r²SCAN+U predicts that IrLiMo3O8 (P6_3mc, #186) has a theoretical density of 7.25 g cm⁻³ and an E_hull (compound itself excluded from the hull) of 158 meV per atom. r²SCAN gives Ni2Se4Th (I4_1/a, #88) a theoretical density of 7.34 g cm⁻³, an E_hull (compound itself excluded from the hull) of 110 meV per atom and a cohesive energy of 4.59 eV atom⁻¹. r²SCAN+rVV10 predicts that As2Ga3GeSb (Pmn2_1, #31) has a theoretical density of 5.44 g cm⁻³, an E_hull (compound itself excluded from the hull) of 27 meV per atom and a cohesive energy of 3.44 eV atom⁻¹. GGA-PBEsol predicts that GaIn4Pb5 (P4/mmm, #123) has a theoretical density of 9.59 g cm⁻³, an E_hull (compound itself excluded from the hull) of 16 meV per atom and a D(EF) of 0.51 per eV per atom. r²SCAN+rVV10 predicts that BiTe2Y3 (Immm, #71) has a theoretical density of 6.80 g cm⁻³, an E_hull (compound itself excluded from the hull) of 14 meV per atom, a cohesive energy of 4.84 eV atom⁻¹ and a D(EF) of 0.48 per eV per atom. r²SCAN predicts that spinel Ga2O4Zn (Fd-3m, #227) has a theoretical density of 6.18 g cm⁻³, an E_hull (compound itself excluded from the hull) of -54 meV per atom and a cohesive energy of 4.66 eV atom⁻¹. As measured, it has a density of 6.17 g/cm³ (spinel, single crystal). GGA-PBEsol predicts that MoNi (Pmma) has a theoretical density of 10.12 g cm⁻³, an E_hull (compound itself excluded from the hull) of 37 meV per atom and a D(EF) of 0.86 per eV per atom. r²SCAN gives NdO3Y (Pnma, #62) a theoretical density of 6.28 g cm⁻³. r²SCAN gives F2MoO2 (R3c, #161) a theoretical density of 3.57 g cm⁻³, an E_hull (compound itself excluded from the hull) of 24 meV per atom and a cohesive energy of 5.01 eV atom⁻¹. Experiment gives F2MoO2 (phase not stated) a density of 3.494 g/cm³ (298 K). r²SCAN predicts that Cs6GaInSb4 (P2_1/m, #11) has a theoretical density of 4.04 g cm⁻³, an E_hull (compound itself excluded from the hull) of 15 meV per atom and a cohesive energy of 2.21 eV atom⁻¹. r²SCAN predicts that MgMnPd (P4/nmm, #129) has a theoretical density of 6.32 g cm⁻³, an E_hull (compound itself excluded from the hull) of 56 meV per atom, a cohesive energy of 3.44 eV atom⁻¹ and a D(EF) of 0.42 per eV per atom. r²SCAN+U+rVV10 gives Co2K2O5 (Cmce, #64) a theoretical density of 2.78 g cm⁻³ and an E_hull (compound itself excluded from the hull) of 178 meV per atom. r²SCAN+rVV10 predicts that TlScSe2 (R-3m) has a theoretical density of 6.59 g cm⁻³, an E_hull (compound itself excluded from the hull) of -45 meV per atom and a cohesive energy of 4.45 eV atom⁻¹. r²SCAN+rVV10 predicts that La4O4TeSe (Cmmm) has a theoretical density of 6.44 g cm⁻³, an E_hull (compound itself excluded from the hull) of 8 meV per atom and a cohesive energy of 6.73 eV atom⁻¹. r²SCAN gives As2Ir2Sr (P4/nmm, #129) a theoretical density of 11.01 g cm⁻³, an E_hull (compound itself excluded from the hull) of 61 meV per atom, a cohesive energy of 5.02 eV atom⁻¹ and a D(EF) of 0.35 per eV per atom. r²SCAN predicts that CNNb2 (I4_1/amd, #141) has a theoretical density of 7.97 g cm⁻³, an E_hull (compound itself excluded from the hull) of 91 meV per atom, a cohesive energy of 7.22 eV atom⁻¹ and a D(EF) of 0.43 per eV per atom. r²SCAN+rVV10 predicts that S2ScSn (R-3m, #166) has a theoretical density of 4.00 g cm⁻³, an E_hull (compound itself excluded from the hull) of 115 meV per atom, a cohesive energy of 4.86 eV atom⁻¹ and a D(EF) of 0.15 per eV per atom. r²SCAN+rVV10 gives S3Y2 (R-3c, #167) a theoretical density of 3.62 g cm⁻³, an E_hull (compound itself excluded from the hull) of 31 meV per atom and a cohesive energy of 5.98 eV atom⁻¹. In experiments on S3Y2 (P21/m), the cohesive energy is 5.91 eV per atom (heats of formation). In experiments on S3Y2 (monoclinic, P21/m), the density is 3.87 g/cm³ (theoretical density). r²SCAN gives Tc2Y (P4_12_12, #92) a theoretical density of 8.53 g cm⁻³, an E_hull (compound itself excluded from the hull) of 33 meV per atom, a cohesive energy of 5.69 eV atom⁻¹ and a D(EF) of 1.04 per eV per atom. r²SCAN+rVV10 predicts that Ca2PdV2O8 (P-1) has a theoretical density of 4.01 g cm⁻³, an E_hull (compound itself excluded from the hull) of 24 meV per atom and a cohesive energy of 5.84 eV atom⁻¹. r²SCAN+rVV10 gives CuGeMg (P4/nmm, #129) a theoretical density of 5.49 g cm⁻³, a cohesive energy of 3.53 eV atom⁻¹ and a D(EF) of 0.276 per eV per atom. r²SCAN+rVV10 predicts that HgIn2Te4 (P-42c, #112) has a theoretical density of 6.34 g cm⁻³, an E_hull (compound itself excluded from the hull) of -15 meV per atom and a cohesive energy of 2.67 eV atom⁻¹. Experiment gives HgIn2Te4 (phase not stated) a density of 6.3 g/cm³. r²SCAN+rVV10 gives LiAgGa2S4 (I-4) a theoretical density of 3.88 g cm⁻³, an E_hull (compound itself excluded from the hull) of -1 meV per atom and a cohesive energy of 3.80 eV atom⁻¹. r²SCAN+rVV10 gives Au3Bi4Lu3 (I-43d, #220) a theoretical density of 13.15 g cm⁻³ and a cohesive energy of 4.15 eV atom⁻¹. r²SCAN+rVV10 gives CdCs4PdTe4 (Ibam, #72) a theoretical density of 4.77 g cm⁻³, an E_hull (compound itself excluded from the hull) of 107 meV per atom and a cohesive energy of 2.82 eV atom⁻¹. r²SCAN predicts that K3MgNaP14 (P1, #1) (non-spin-polarized) has a theoretical density of 1.90 g cm⁻³ and a cohesive energy of 3.20 eV atom⁻¹. r²SCAN+rVV10 gives HgZnSiSe4 (I-4) a theoretical density of 5.93 g cm⁻³ and a cohesive energy of 3.10 eV atom⁻¹. r²SCAN+rVV10 gives CaZn2Sb2 (P-3m1) a theoretical density of 5.49 g cm⁻³, an E_hull (compound itself excluded from the hull) of -39 meV per atom and a cohesive energy of 2.79 eV atom⁻¹. r²SCAN predicts that AgFe2Se3 (Pnma, #62) has a theoretical density of 5.38 g cm⁻³, an E_hull (compound itself excluded from the hull) of 11 meV per atom and a cohesive energy of 3.65 eV atom⁻¹. r²SCAN predicts that Cu4HgSn (F-43m, #216) has a theoretical density of 10.75 g cm⁻³, an E_hull (compound itself excluded from the hull) of 108 meV per atom, a cohesive energy of 3.11 eV atom⁻¹ and a D(EF) of 0.25 per eV per atom. r²SCAN+rVV10 gives AsSn2Te (R-3m, #166) a theoretical density of 6.74 g cm⁻³, a cohesive energy of 3.28 eV atom⁻¹ and a D(EF) of 0.545 per eV per atom. r²SCAN gives Lu2O6U (C2/c, #15) a theoretical density of 10.32 g cm⁻³, an E_hull (compound itself excluded from the hull) of 31 meV per atom and a cohesive energy of 7.13 eV atom⁻¹.